Calculated properties

orthorhombic BaGd2NiO5 [Immm] / HSE06 / magnetic moment 0.0 Bohr magnetons per atom